First-principles data

According to PET-OMat-S (machine-learned potential), Ti4VGa3 intermetallic in I4/mcm (remark: without LO-TO splitting) has a highest Γ-point phonon frequency of 312 1/cm.

At the MACE-MPA-0 (machine-learned potential) level, yttrium manganese arsenide (Y6MnAs2) in P-62m (remark: without LO-TO splitting) shows a highest Γ-point phonon frequency of 164 1/cm.

According to SevenNet-l3i5 (machine-learned potential), Sc3HfCu2 intermetallic in P4mm (remark: without LO-TO splitting) has a highest Γ-point phonon frequency of 205 1/cm.

According to PET-OMat-S (machine-learned potential), CoPSe in P21/c (remark: without LO-TO splitting) has a highest Γ-point phonon frequency of 415 1/cm.

According to r2SCAN, Co3Ni2Ag intermetallic in P-6m2 (remark: without LO-TO splitting) has a highest Γ-point phonon frequency of 277 1/cm.

At the rVV10 level, zirconium tantalum sulfide (Zr3TaS8) in R-3m (remark: without LO-TO splitting) shows a highest Γ-point phonon frequency of 332 1/cm.

At the PBEsol level, yttrium scandium sulfide (Y4ScS4) in I4/m (remark: without LO-TO splitting) shows a highest Γ-point phonon frequency of 329 1/cm.

According to MEAM (force field), Pt2Cu5 intermetallic in C2/c (remark: without LO-TO splitting) has a highest Γ-point phonon frequency of 202 1/cm.

According to PBEsol, YIrBi intermetallic in P-62m (remark: without LO-TO splitting) has a highest Γ-point phonon frequency of 170 1/cm.

According to PBEsol, cesium gold bromide (Cs2AuBr7) in I4/mmm (remark: without LO-TO splitting) has a highest Γ-point phonon frequency of 243 1/cm.

At the SevenNet-0 (machine-learned potential) level, sodium mercury fluoride (Na2HgF4) in C2/m (remark: without LO-TO splitting) shows a highest Γ-point phonon frequency of 397 1/cm.

At the PBEsol level, Y2Cr2CSi2 in C2/m (remark: without LO-TO splitting) shows a highest Γ-point phonon frequency of 678 1/cm.

At the Stillinger-Weber (force field) level, HgZn4SeTe4 in R3m (remark: without LO-TO splitting) shows a highest Γ-point phonon frequency of 301 1/cm.

At the PBEsol level, hafnium nitride (Hf3N) in R-3c (remark: without LO-TO splitting) shows a highest Γ-point phonon frequency of 538 1/cm.

At the PET-OMAD-S+D3(BJ) (machine-learned potential) level, mercury arsenide (HgAs2) in P-3m1 (remark: without LO-TO splitting) shows a highest Γ-point phonon frequency of 229 1/cm.

At the PET-OMat-S (machine-learned potential) level, Ru3RhCo3 in R3m (remark: without LO-TO splitting) shows a highest Γ-point phonon frequency of 250 1/cm.

At the SevenNet-l3i5+D3(BJ) (machine-learned potential) level, SnGeSb4Te8 in Pm (remark: without LO-TO splitting) shows a highest Γ-point phonon frequency of 172 1/cm.

At the PBEsol level, potassium iridium oxide (K2IrO4) in C2/m (remark: without LO-TO splitting) shows a highest Γ-point phonon frequency of 754 1/cm.

At the PBEsol level, HfMoN2 in Pnma (remark: without LO-TO splitting) shows a highest Γ-point phonon frequency of 693 1/cm.

According to PBEsol, RhAg3Zn4 intermetallic in P4/mmm (remark: without LO-TO splitting) has a highest Γ-point phonon frequency of 208 1/cm.

According to MACE-MPA-0 (machine-learned potential), ZrPtGa2 intermetallic in Pnma (remark: without LO-TO splitting) has a highest Γ-point phonon frequency of 230 1/cm.

At the PBEsol level, AgZnGa intermetallic in I4mm (remark: without LO-TO splitting) shows a highest Γ-point phonon frequency of 184 1/cm.

At the PBEsol level, CdGaAsS in R3m (remark: without LO-TO splitting) shows a highest Γ-point phonon frequency of 309 1/cm.

At the MACE-MPA-0 (machine-learned potential) level, scandium oxide (Sc6O5) in C2/m (remark: without LO-TO splitting) shows a highest Γ-point phonon frequency of 377 1/cm.

According to SevenNet-l3i5 (machine-learned potential), Ti5WCo4 in P4/mmm (remark: without LO-TO splitting) has a highest Γ-point phonon frequency of 244 1/cm.

According to PET-OMat-S (machine-learned potential), Pd5Cu4 intermetallic in I4/mmm (remark: without LO-TO splitting) has a highest Γ-point phonon frequency of 210 1/cm.

At the PET-OMAD-S (machine-learned potential) level, CaMgSb2 in Pmmn (remark: without LO-TO splitting) shows a highest Γ-point phonon frequency of 282 1/cm.

At the PET-OMat-S (machine-learned potential) level, scandium zirconium carbide (Sc2Zr3C4) in C2/m (remark: without LO-TO splitting) shows a highest Γ-point phonon frequency of 605 1/cm.

According to PBEsol, ScFeGe in I4/mmm (remark: without LO-TO splitting) has a highest Γ-point phonon frequency of 318 1/cm.

At the PET-OMAD-S (machine-learned potential) level, Zr2Mo2C3 in R3m (remark: without LO-TO splitting) shows a highest Γ-point phonon frequency of 672 1/cm.

According to Stillinger-Weber (force field), CdZn2STe2 in Imm2 (remark: without LO-TO splitting) has a highest Γ-point phonon frequency of 410 1/cm.

According to PET-OMat-S (machine-learned potential), titanium gallium nitride (Ti2GaN) in R3m (remark: without LO-TO splitting) has a highest Γ-point phonon frequency of 592 1/cm.